A Bi-on-Zn substitution in zincite (zinc oxide) (defect charge of +1) was studied in HSE06, where its distance between Bi and its 3 nearest O neighbours equals 2.19 Å, its Bi–O stretching force constant for the 3 nearest O neighbors equals 9.9 eV/Å², its distance between Bi and its 4th closest O neighbour equals 2.24 Å and its spring constant along the line from bismuth to the 4th closest oxygen atom equals 7.3 eV/Å².